{"formula": "orthorhombic RbFePaO₄", "sg": "Imma, orthorhombic", "xc": "r2SCAN+U", "electron effective mass me* along the a direction [m0]": 6.1, "me* along b [m0]": 8.9, "effective electron mass in the c direction [m0]": 12}
{"formula": "hexagonal CsNpPo₂", "sg": "P6₃/mmc, hexagonal", "xc": "r2SCAN+rVV10", "electron effective mass in the ab plane [m0]": 0.55, "effective electron mass in the c direction [m0]": 0.79}
{"formula": "tetragonal SnF₂", "sg": "P4₂/mnm, tetragonal", "xc": "r²SCAN", "electron effective mass in the ab plane [m0]": 1.1, "effective electron mass in the c direction [m0]": 0.68}
{"formula": "monoclinic La₂MnZrS₆", "sg": "P2₁/c, monoclinic", "xc": "r²SCAN", "me* along b [m0]": 1.2, "mn* at 3° to the bc-plane normal [m0]": 2.2, "effective electron mass at 3° to the c direction [m0]": 4.3}
{"formula": "monoclinic CmP₅", "sg": "P2₁/m, monoclinic", "xc": "r²SCAN", "me* at 11° from [101] [m0]": 0.50, "me* at 7° from [101̄] [m0]": 0.73, "me* along b [m0]": 1.1}
{"formula": "triclinic V₃SeI₃Br₄", "sg": "P1, triclinic", "xc": "r2SCAN+U+rVV10", "effective electron mass at 19° to the c direction [m0]": 3.2, "effective electron mass at 19° to the b* axis [m0]": 4.1, "electron effective mass at 3° from the a axis [m0]": 28}
{"formula": "hexagonal CmBr₂", "sg": "P6₃/mmc, hexagonal", "xc": "r2SCAN+rVV10", "electron effective mass in the ab plane [m0]": 1.9}
{"formula": "rhombohedral NiCrF₆", "sg": "R3̄, rhombohedral", "xc": "r2SCAN+U", "electron effective mass in the ab plane [m0]": 16, "effective electron mass in the c direction [m0]": 17}
{"formula": "monoclinic KSr₂TiCl₈", "sg": "P2/m, monoclinic", "xc": "r2SCAN+U+rVV10", "mn* at 15° to the bc-plane normal [m0]": 13, "effective electron mass at 15° to the c direction [m0]": 17, "me* along b [m0]": 32}
{"formula": "orthorhombic CsCdRhF₆", "sg": "Imma, orthorhombic", "xc": "r²SCAN", "electron effective mass me* along the a direction [m0]": 0.70, "effective electron mass in the c direction [m0]": 18, "me* along b [m0]": 21}
{"formula": "tetragonal Cs₂IrCl₅F", "sg": "I4mm, tetragonal", "xc": "r2SCAN+rVV10", "electron effective mass in the ab plane [m0]": 11, "effective electron mass in the c direction [m0]": 11}
{"formula": "trigonal CsNaTcI₆", "sg": "P312, trigonal", "xc": "r2SCAN+rVV10", "electron effective mass in the ab plane [m0]": 4.5}
{"formula": "tetragonal Ce₃PN₅", "sg": "I4/mcm, tetragonal", "xc": "r²SCAN", "electron effective mass in the ab plane [m0]": 6.4, "effective electron mass in the c direction [m0]": 21}
{"formula": "tetragonal Sr₂BiH", "sg": "P4/nmm, tetragonal", "xc": "r2SCAN+rVV10", "electron effective mass in the ab plane [m0]": 0.57, "effective electron mass in the c direction [m0]": 0.41}
{"formula": "Sr2PdTiO6", "sg": "I4/m", "xc": "r²SCAN", "electron effective mass in the ab plane [m0]": 0.26, "effective electron mass in the c direction [m0]": 4.5}
{"formula": "MgMnV2O6", "sg": "C2/c", "xc": "r2SCAN+U", "conduction-band effective mass along the [101] axis [m0]": 5.5, "me* along b [m0]": 6.9, "effective electron mass at 22° to the c direction [m0]": 19}